[r²SCAN] amorphous InGaZnO4 (cooled at 270 K/ps), Zn atom (bonded to 4 O; 2.62 Å from the defect) at interstitial H (charge +1; as a hydroxyl; nearest metals Zn at 2.6 Å, Zn at 2.6 Å, Zn at 2.7 Å, In at 2.9 Å and Ga at 3.1 Å) (remark: such values missed their lab check; a learned potential made the glass; the sign means little, as η is near 1): nuclear quadrupole coupling constant C_Q of ⁶⁷Zn = -21.2 MHz, quadrupolar asymmetry parameter ηQ = 0.94
[HSE06 on r2SCAN geometries] a-In–Ga–Zn–O with cation ratio In:Ga:Zn = 2:3:1, Zn atom (bonded to 4 O at 1.98 to 1.99 Å), quenched structure 2, no defects (remark: such values missed their lab check; a learned potential made the glass): nuclear quadrupole coupling constant C_Q of ⁶⁷Zn = 3.0 MHz
[HSE06 on r2SCAN geometries] amorphous indium-zinc oxide (1:5 In:Zn), Zn atom (neighbours O at 1.92, 1.95, 1.98 and 2.04 Å; nearest metal Zn at 2.75 Å; 2.43 Å from the defect) at interstitial H (charge +1; as a hydroxyl; nearest metals Zn at 2.4 Å, Zn at 2.4 Å, Zn at 2.6 Å, Zn at 2.7 Å and Zn at 2.7 Å) (remark: such values missed their lab check; a learned potential made the glass): nuclear quadrupole coupling constant C_Q of ⁶⁷Zn = 18.3 MHz, quadrupolar asymmetry parameter ηQ = 0.70
[r²SCAN] amorphous indium-zinc oxide (1:3 In:Zn), Zn atom (bonded to 4 O; 3.59 Å from the defect) at interstitial H (charge +1; as a hydroxyl; nearest metals Zn at 2.5 Å, Zn at 2.5 Å, Zn at 2.6 Å, Zn at 2.6 Å and Zn at 2.6 Å) (remark: such values missed their lab check; a learned potential made the glass; includes a lasting rearrangement of the glass): nuclear quadrupole coupling constant C_Q of ⁶⁷Zn = 23.7 MHz, quadrupolar asymmetry parameter ηQ = 0.04
[LAK on r2SCAN geometries] a-In–Ga–Zn–O with cation ratio In:Ga:Zn = 5:1:6, Zn atom (bonded to 5 O at 1.94 to 2.25 Å), quenched structure 1, no defects (remark: such values missed their lab check; a learned potential made the glass): nuclear quadrupole coupling constant C_Q of ⁶⁷Zn = 13.5 MHz
[LAK on r2SCAN geometries] amorphous gallium-zinc oxide (5:1 Ga:Zn), Zn atom (bonded to 4 O; 3.46 Å from the defect) at an O vacancy holding one H (charge +1; as H on metal; the missing O was bonded to 2 Ga and 1 Zn; nearest metals Ga at 1.9 Å, Ga at 2.0 Å, Ga at 3.2 Å, Ga at 3.3 Å and Zn at 3.5 Å) (remark: such values missed their lab check; a learned potential made the glass): nuclear quadrupole coupling constant C_Q of ⁶⁷Zn = 41.0 MHz
[LAK on r2SCAN geometries] a-In–Ga–Zn–O with cation ratio In:Ga:Zn = 2:1:1, Zn atom (bonded to 5 O at 1.93 to 2.45 Å), quenched structure 4, no defects (remark: such values missed their lab check; a learned potential made the glass): nuclear quadrupole coupling constant C_Q of ⁶⁷Zn = -21.5 MHz
[LAK on r2SCAN geometries] a-In–Ga–Zn–O with cation ratio In:Ga:Zn = 2:2:1, Zn atom (bonded to 4 O; 2.44 Å from the defect) at interstitial H (charge -1; as a hydroxyl; nearest metals Ga at 2.4 Å, Zn at 2.4 Å, Ga at 2.6 Å, In at 2.8 Å and Zn at 2.9 Å) (remark: such values missed their lab check; a learned potential made the glass; it may ionize in a larger cell; metals trap two of the electrons, and in HSE06 such forms are almost never as stable as charge +1): nuclear quadrupole coupling constant C_Q of ⁶⁷Zn = 18.6 MHz